Computed values

Task: estimate the PBEsol result for MgZnSnO4 in Imma.
Answer: formation energy -1.9 eV per atom